second transition state in the aqueous oxidation of the Si-Si bond of Si(SiH3)3-SiH3 (a cluster model of silicon) by H2O2, 3 further explicit waters, etchant at 1 mol/L, multistep oxidation; at this point: Si-O forms, Si-Si breaks, O-O breaks and H transfer by B3LYP-D4/C-PCM => distance between the central Si and the leaving Si 2.463 Å, imaginary-mode frequency νi (magnitude) 483 cm^-1, forming Si–O bond distance 2.573 Å, entering group–reaction centre–leaving group angle 42 °
C at the Σ3 (111)[1-10] symmetric tilt grain boundary in bcc Mo, interstitial, 5.82 solute atoms per nm² by r2SCAN + Landauer transport (remark: this method missed its lab check on pure metals' clean boundaries; may not be converged) => segregation-induced change in GB specific resistance 0.329 fΩ m², RA 1.12 fΩ m², mean electron reflection probability 57.5 %, Landauer conductance divided by cross-sectional area 0.5150 ×10¹⁵ S/m²
CuAu-ordered GaAlAs2 (P-4m2, tetragonal), chromium in an interstitial position, atomically ordered alloy, growth limit most favourable to defect formation, chromium chemical potential of -0.07 eV measured from the element by r2SCAN with HSE06 band edges (remark: a lower state may be missing; the defect may not keep this charge in a larger cell; an unsure finite-size correction; not checked against measurements) => formation energy (charge +3, Fermi level at VBM) 1.57 eV
Si(100)-(2×1), with one OH and one H on each dimer, and every OH on the same side of the row, etch step (*Si)2(*SiH)Si(OH) + HF(g) → (*Si)2(*SiH)SiF + H2O(g) (HF replacing OH), 1.18 nm² cell by HSE06-D3(BJ)//r2SCAN+rVV10 (remark: r2SCAN+rVV10 missed its lab check on barriers) => reaction barrier with respect to the adsorbed reactant 0.97 eV, saddle-point energy relative to the separated reactants 0.28 eV, barrier for the reverse step, starting from the adsorbed products 0.94 eV
amorphous Al3Lu, melt-quenched, atoms at rest by PBEsol + Kubo-Greenwood (remark: the same calculation in r2SCAN missed its lab check on glasses; a learned potential made the glass) => residual resistivity 105 uOhm cm
a rearranged form of amorphous Si3N4 with NH2 and NH, after adsorbing 1.7 HF per nm², 1.16 nm² cell by RPBE//r2SCAN+rVV10 (remark: a rebuilt layer, which a real surface needn't reach; one patch of a glass that a learned potential made) => surface-modification-induced change in vacuum level relative to the electrostatic potential at the slab center -0.07 eV
gaseous Ga(CF3)3, name: tris(trifluoromethyl)gallium by B2GP-PLYP-D3(BJ)//ωB97X-D3(BJ) => IP_vert 11.78 eV
indium gallium zinc oxide (InGaZnO4) (P2/m, monoclinic), phosphorus on the oxygen site, row-type Ga/Zn arrangement, net charge: -1, defect symmetry: Cs by r²SCAN (remark: the structure may be metastable in r2SCAN) => P–Zn bond length at the defect 2.158 Å, total magnetic moment (spin contribution) 0 Bohr magnetons
amorphous WO3 with 4.1 OH per nm² (a model of tungsten's native oxide), tricarbonyl(trimethylenemethane)ruthenium adsorbed on a full inhibitor layer of (dimethylamino)trimethylsilane (bound by SiMe3(NMe2) + H* → SiC3H9* + C2H7N; 2.7 per nm²), 1.46 nm² cell by transition-state theory on optB88-vdW//r2SCAN+rVV10 (remark: not checked against measurements; one patch of a glass that a learned potential made; with estimated vibrations) => lg(k_des/s⁻¹), molecular desorption, T = 150 °C 11.4, lg(k_des/s⁻¹), molecular desorption, T = 250 °C 12.6
bare Cu(111), reaction [C2H5O]* + RuCp2 → C5H5* + [C2H5O]Ru(C5H5) (RuCp2 = bis(cyclopentadienyl)ruthenium) at a full inhibitor layer of ethanol (bound by EtOH → C2H5O* + ½ H2; 4.7 per nm²), 1.48 nm² cell by optB88-vdW//r2SCAN+rVV10 (remark: not checked against measurements; a lower path may exist; an inhibitor lifts off the surface, over an unknown barrier; from a constrained structure, not a true saddle; the true top may be higher) => ΔE‡ relative to the separated reactants 2.15 eV, energy barrier with respect to the adsorbed state 2.86 eV
gaseous SnCl2Br, name: bromodichlorotin by ωB97M-V//ωB97X-D3(BJ) => Sn(5s) character of the attached electron's orbital at the anion's equilibrium geometry 29 %, Cl(3p) character of the attached electron's orbital at the anion's equilibrium geometry 27 %, Sn(5p) character of the attached electron's orbital at the anion's equilibrium geometry 21 %, Br(4p) character of the attached electron's orbital at the anion's equilibrium geometry 21 %, excess-electron orbital RMS radius (optimised anion) 2.3 Å
aqueous SiF2-O in the ring SiF2O(SiH2O)3, initial state, bond at the dash not yet attacked by B3LYP-D4/C-PCM => Si(central)–O(leaving) bond length 1.593 Å